Calculated properties

r2SCAN meta-GGA gives Ga6B (P-1) a formation energy from the elements of 0.10 eV atom⁻¹.